Calculated properties

At the PBEsol level, the Mg-Ti-Rh-Al compound MgTiRhAl in F$\bar{4}$3m shows a frequency of the lowest Γ-point optical mode (negative values denote imaginary frequencies) of 180.2 cm⁻¹, a ⟨ε$_{∞}$⟩ of 23.63, a direction-averaged lattice contribution to the thermal conductivity at 300 K of 10.92 W/m-K, a κ$_{l}$,avg (300 K, no isotope scattering) of 11.06 W/m-K, a long-wavelength index of refraction (isotropic average) of 4.861 and a birefringence n$_{∥}$ − n$_{⊥}$ relative to the optic axis of 0.000.
At the PBEsol level, ordered PbS$_{0.25}$Se$_{0.5}$Te$_{0.25}$ in P4/mmm (+0.5% biaxial strain in the (001) plane) shows a strain energy of 0.591 meV/atom and an average in-plane stress (tensile positive) of 0.638 GPa.
At the PBEsol level, calcium platinum silicide (CaPtSi$_{2}$) in P6$_{3}$/mmc shows a second-order elastic constant C$_{44}$ of 61.94 GPa, a ν (Hill average) of 0.306, a polycrystalline P-wave velocity of 4.303 km s⁻¹, a transverse elastic wave velocity in the polycrystal of 2.276 km s⁻¹ and a Debye temperature Θ$_{D}$ from the average sound velocity of 289.9 K.
According to WC, the Sc-Ru-Ni compound Sc$_{2}$RuNi in P4/mmm has a density of states within about 0.2 eV of the Fermi energy of 0.414 states/eV per atom.
At the r2SCAN+SOC level, zirconium tungsten indium carbide (Zr$_{3}$WIn$_{2}$C$_{2}$) in P3m1 shows an E$_{f}$ of -0.60 eV per atom.
At the PBEsol level, PbSnZn2Te4 in C2/m shows a density of states within about 0.2 eV of the Fermi energy of 0.279 states/eV per atom, a VRH shear modulus G of 18.75 GPa, a Young's modulus (Voigt–Reuss–Hill average) of 50.31 GPa, a ν (Hill average) of 0.342, a polycrystalline P-wave velocity of 3.241 km s⁻¹ and a transverse elastic wave velocity in the polycrystal of 1.589 km s⁻¹.
At the BLYP level, platinum iridium silicide (Pt$_{2}$IrSi$_{3}$) in P4/mmm (remark: doubtful: it includes the strain energy of another functional's geometry) shows an E$_{f}$ of 0.06 eV per atom.
At the LDA level, scandium antimonide (Sc$_{3}$Sb$_{2}$) in R$\bar{3}$m shows a computed VBM–CBM gap of 0.00 eV.
According to SevenNet-0 (machine-learned potential), HfSi$_{2}$C$_{3}$ in Imm2 has an E$_{f}$ of -0.24 eV per atom.
At the LDA level, ordered In$_{0.5}$Al$_{0.5}$As$_{0.5}$Sb$_{0.5}$ in P222$_{1}$ shows an E$_{f}$ of -0.19 eV per atom.
At the TM level, NaCl-type lanthanum monoxide (+1.5% biaxial strain in the (001) plane) shows a density of states within about 0.2 eV of the Fermi energy of 0.508 states/eV per atom, an average band velocity magnitude at E$_{F}$ of 7.034 10⁵ m/s, a strain energy of 6.327 meV/atom and an average in-plane stress (tensile positive) of 4.061 GPa.
At the HSE06 level, KNa2AuS2 in Pnnm (remark: without LO-TO splitting) shows a highest optical phonon frequency at Γ of 372 cm⁻¹.